| formula | symmetry | case | method | remark | result |
|---|---|---|---|---|---|
| third transition state in the aqueous cleavage of the Si-O bond of Si(OH)2-O in the ring Si(OH)2O(SiH2O)2 (a cluster model of strained SiO2) by HF with HCl | - | 3 further explicit waters, etchant at 1 mol/L, its parts already together, associative path; at this point: Si-O breaks and H transfer | ωB97M-V/SMD//B3LYP-D4 | - | Wiberg bond index (WBI) for the Si-O bond to the departing group 0.41; IAO atomic charge at the Si centre 1.93 e; leaving-oxygen IAO charge -0.94 e |
| HBr-induced splitting of GaCl2(H2O)-AsH2 (GaAs model cluster) at its Ga–As bond under aqueous conditions | - | 3 more waters included explicitly, 1 mol dm⁻³ etchant with its components already associated, metal first takes up the new ligand | PBE0-D3(BJ)/SMD//B3LYP-D4 | this method missed its lab check; the change with temperature is unreliable; the metal has fewer neighbors than in many solids, so may react far more easily than its film; the metal may hold too few waters; ωB97M-V's barriers on metals are below measured ones | log10 of the Eyring rate constant per bond (s⁻¹) at 80 °C and 1 M preassociated etchant 6.0 |
| pseudomorphic Si0.75Ge0.25/Si(001) | - | Si atom (bonded to 1 H at 1.68 Å, 3 Si at 2.33 to 2.34 Å and 1 Ge at 2.57 Å; bonded to the added H; 7.8 Å into the Si0.75Ge0.25 from the other interface) at interstitial H (charge -1; 7.8 Å into the Si0.75Ge0.25 from the interface) in a stack | HSE06 hybrid DFT | one small model of the interface | net charge on Si from ground-state IAO population analysis 0.09 e |
| wurtzite zinc oxide | P6_3mc, No. 186 | hydrogen interstitial neighboring an indium substitutional on zinc (H_i–In_Zn), net spin moment: 1 μB for charge +1, 0 μB for charge 0, metastable defect configuration for charge 0 | HSE06 hybrid DFT | one charge is never the lowest (negative U); the pair isn't bound at some charges; such barriers missed their lab check, and real ones can be far lower | classical barrier to electron trapping by the defect in charge state +1, from configuration-coordinate curves 0.06 eV; E_b (Marcus), electron capture, q = +1 0.07 eV; classical hole trapping barrier from configuration-coordinate potential energy curves, defect charge 0 before capture 0.89 eV; ΔE_b for h⁺ capture (Marcus), initial charge state 0 1.29 eV |
| diamond (carbon) | - | nickel at a substitutional site (NiC), charge -1, spin 3/2, about Td symmetry, nucleus: C with 4 C at 1.54 to 1.55 Å, 2.95 Å from the atom with the most spin, mean of 12 alike | PBEsol on HSE06 geometries | - | isotropic ¹³C hyperfine coupling constant 2.11 MHz; anisotropic ¹³C HFC A_aniso (A∥ = A_iso + 2A_aniso) 0.38 MHz; integrated spin magnetization in the atom's Voronoi volume 0.011 electrons |
| am-SiO2 with a surface F concentration of 4.1 at./nm² | - | N atom (bonded to C and N) of intact adsorbed 1,2,4-triazole, adsorbed at a surface density of 0.69 × 10¹⁴ per cm² | r²SCAN+rVV10 | one small patch, and a learned potential made the glass; the surface is metastable, as it has a lower form | nitrogen–carbon bond length 1.31 Å; bond distance R(N–N) 1.35 Å; z coordinate relative to the highest non-hydrogen atom of the slab without adsorbate 2.2 Å |
| hydroxylated α-Al2O3(0001) surface with 15.3 bridging OH groups per nm² | - | band of the O-H stretch of hydrogen-bonded OH bonded to two Al (the higher in wavenumber of 2 such; one mode per cell) at the reacting site after the step O-SiMe3* + ZnEt2 → O-ZnEt* + SiMe3Et (earlier: SiMe3(NMe2) binds at O-H and loses NMe2 as HNMe2), in-plane cell area of 1.4 nm² | rev-vdW-DF2 | the product may have lower forms | average bond length for the stretching mode 0.975 Å |
| amorphous InGaZnO4 with 6.9 OH per nm² | - | band of the bend of OH bonded to Ga and In (the higher in wavenumber of 2 such; one mode per cell) at the reacting site before the step O-MoO2Cl* + H2O → O-MoO2(OH)* + HCl (earlier: MoO2Cl2 binds at O-H and loses Cl as HCl), 1.2 nm² cell | GGA-PBEsol | not checked against measurements; one small patch, and a learned potential made the glass | integrated IR absorption intensity per cell, polarised along the surface normal 0.2 km/mol |
| non-crystalline In-Zn oxide of metal composition In:Zn = 1:1 | - | H atom (neighbours In at 1.83 Å (which has 4 O), In at 2.13 Å (5 O); nearest O at 2.83 and 2.86 Å) at an O vacancy holding one H (charge 0; as H on metal; the missing O was bonded to 3 In; nearest metals In at 2.0 Å, In at 2.3 Å, Zn at 2.8 Å, In at 2.8 Å and Zn at 3.2 Å) | LAK on r²SCAN geometries | not checked against measurements; a learned potential made the glass; it may ionize in a larger cell; this form is never the stable one in HSE06 | isotropic hyperfine coupling a_iso(¹H) 32.4 MHz; principal ¹H hyperfine coupling constant of least magnitude 30.7 MHz; middle eigenvalue of the ¹H hyperfine matrix (ordered by magnitude) 31.2 MHz; A_max(¹H) (hyperfine principal value of largest magnitude) 35.1 MHz |
| TiTaN2 | I4_1/amd, No. 141 | silver substitutional on tantalum (AgTa), ordered phase of the alloy | r2SCAN meta-GGA | - | Ag Bader charge 0.53 e; Ag site moment, m(Ag) 0 μB; relaxation volume 5.7 Å3; d_min(Ag-N) 2.25 Å |
| monoclinic hafnium oxide | - | palladium substitutional on hafnium (PdHf), charge -3, spin 1/2, about C1 symmetry, nucleus: O with 2 Hf at 1.94 to 2.05 Å and 1 Pd at 2.09 Å, 2.09 Å from the atom with the most spin | PBEsol on HSE06 geometries | - | Fermi contact hyperfine coupling a_iso of ¹⁷O -43.6 MHz; ¹⁷O anisotropic HFCC A_aniso (A∥ = A_iso + 2A_aniso) -7.93 MHz; eQV_zz/h at the ¹⁷O nucleus -2.01 MHz; integrated spin magnetization in the atom's Voronoi volume 0.053 electrons |
| WSSe homobilayer with atomic sequence S-W-Se-Se-W-S from the bottom, on the sliding pathway from AbA BcB to AbA CaC | - | +2% in-plane biaxial strain, sites labeled bottom to top, uppercase for anions and lowercase for cations | rev-vdW-DF2 | not checked against measurements; sensitive to the choice of valence shells | interlayer binding energy per unit area 21.76 meV Å⁻²; sliding energy barrier 15.82 meV per unit cell; sliding energy barrier per unit area 1.679 meV Å⁻²; maximum interlayer shear stress 447 MPa |